Simulation summary

Within HSE06 ΔSCF on r2SCAN+rVV10 geometries, a C atom (bonded to O and Co, and to O of the surface) of intact adsorbed Co(CO)3(NO) on hydroxylated (-111) surface of monoclinic HfO2 with 2.3 terminal and 2.3 bridging OH groups per nm² (0.76 nm⁻² coverage) (remark: its lab check passed, but had no case like this; a bond of the surface opens; less sure, as electrons probably drifted into a level that the hole pulls down) is found to have a core-level C 1s binding energy (from the vacuum level of the adsorbate-free surface, calibrated to one measured line) of 292.75 eV.
A C atom (bonded to H, 2 C and Ru; one of 9 alike) of intact adsorbed (benzene)(1,3-cyclohexadiene)ruthenium on dehydrated amorphous SiO2 with strained, exposed Si sites and 1.4 free OH/nm² (0.69 nm⁻² coverage) was studied in HSE06 ΔSCF on r2SCAN+rVV10 geometries (remark: its lab check passed, but had no case like this; one small patch, and a learned potential made the glass; the surface is metastable, as it has a lower form), where its core-level C 1s binding energy (from the vacuum level of the adsorbate-free surface, calibrated to one measured line) equals 292.37 eV.